methylated amorphous SiO2 (a model of SiOCH), with 2.8 Si-CH3 and 1.4 OH per nm², inhibitor layer of butylamine (bound by BuNH2 + OH* → C4H10N* + H2O), 1.45 nm² cell by optB88-vdW//r2SCAN+rVV10 (remark: r2SCAN+rVV10 missed its lab check on layers' densities and losses; another form might fill its gaps; one patch of a glass that a learned potential made; the slab may have a lower form; this layer may not form) → saturation coverage, until sites run out or further molecules gain over 0.6 eV less than the first 0.7 molecules per nm²